Computed values

Sr2PdF6 (Cmce), electrons by HSE06 + spin-orbit coupling (remark: The electrons are so heavy that they may hop rather than move in bands, which the calculation assumes) => S (600 K, doping 1e+18 cm⁻³) -828 μV K⁻¹, S (600 K, doping 1e+19 cm⁻³) -629 μV K⁻¹, S (600 K, doping 1e+20 cm⁻³) -430 μV K⁻¹, S (600 K, doping 1e+21 cm⁻³) -227 μV K⁻¹
CsPrHgSe3 (Cmcm), at 300 K by r²SCAN+rVV10 => lattice thermal conductivity 0.86 W/m-K, isotopically pure lattice thermal conductivity 0.87 W/m-K, phonon thermal conductivity for a grain size of 100 nm 0.70 W/m-K, lattice contribution to the thermal diffusivity 0.70 mm²/s, ρc_v 1.24 MJ/(m³ K), heat-capacity-weighted relative anharmonic linewidth (% of phonon frequency) 3.5